crystal; space group; theory; result
La4SnAs2Te; P2/m; r2SCAN+rVV10; "occupied Te 5s band centre relative to EF -11.51 eV; Te 5p electron count per atom (filled states) 4.4; occupied Te 5p band centre relative to EF -3.24 eV"
cubic CuMn₄InSe₈; F4̄3m; r²SCAN; "occupied Mn 3d band centre relative to EF -3.54 eV; Se 4p electron count per atom (filled states) 4.7; occupied Se 4p band centre relative to EF -3.26 eV"
cubic Ni₄InSb₁₂; Im3̄; r²SCAN; "occupied Sb 5s band centre relative to EF -9.53 eV; Sb 5p electron count per atom (filled states) 3.3; occupied Sb 5p band centre relative to EF -3.55 eV"
Cu3GaCr8Se16; R3m; r²SCAN; "occupied Cr 3d band centre relative to EF -2.21 eV; Se 4p electron count per atom (filled states) 4.6; occupied Se 4p band centre relative to EF -3.13 eV"
tetragonal SnBi₂Te; P4/nmm; r2SCAN+rVV10; "occupied Bi 6p band centre relative to EF -2.69 eV; Te 5s electron count per atom (filled states) 1.8; occupied Te 5s band centre relative to EF -11.43 eV; Te 5p electron count per atom (filled states) 4.3; occupied Te 5p band centre relative to EF -2.92 eV"
orthorhombic Eu₂CuS₃; Pnma; r²SCAN; occupied S 3p band centre relative to EF -3.08 eV
orthorhombic Sn₂SbTe₄; Cmmm; r2SCAN+rVV10; "occupied Sb 5p band centre relative to EF -3.68 eV; Te 5s electron count per atom (filled states) 1.8; occupied Te 5s band centre relative to EF -11.07 eV; Te 5p electron count per atom (filled states) 4.3; occupied Te 5p band centre relative to EF -2.51 eV"
monoclinic ScTiTe₄; P2/m; r2SCAN+rVV10; occupied Te 5p band centre relative to EF -2.15 eV
rhombohedral Ag₇SnSe₆; R3; r²SCAN; occupied Se 4p band centre relative to EF -2.58 eV
tetragonal ordered Ag₂Te₀.₅Se₂.₅; I4/m; r²SCAN; occupied Se 4p band centre relative to EF -3.03 eV
orthorhombic ordered La₂BiSe₀.₅S₀.₅; Imma; r2SCAN+rVV10; "occupied Bi 6p band centre relative to EF -2.20 eV; Se 4p electron count per atom (filled states) 4.5; occupied Se 4p band centre relative to EF -4.38 eV; S 3p electron count per atom (filled states) 4.6; occupied S 3p band centre relative to EF -4.52 eV"
orthorhombic Ag₂GeSbSe₄; Pmn2₁; r2SCAN+rVV10; "occupied Sb 5s band centre relative to EF -9.07 eV; Sb 5p electron count per atom (filled states) 2.6; Se 4p electron count per atom (filled states) 4.5; occupied Se 4p band centre relative to EF -3.27 eV"
triclinic Li₂PaPuCl₈; P1̄; r2SCAN+U; "occupied Pu 5f band centre relative to EF -1.03 eV; Cl 3p electron count per atom (filled states) 5.4; occupied Cl 3p band centre relative to EF -5.11 eV"
orthorhombic TlAuSe; Imma; r2SCAN+rVV10; occupied Se 4p band centre relative to EF -2.63 eV
Ba3Y4Te8; C2/m; r2SCAN+rVV10; occupied Te 5p band centre relative to EF -3.48 eV
orthorhombic ScTeS; Cmcm; r2SCAN+rVV10; occupied S 3p band centre relative to EF -4.06 eV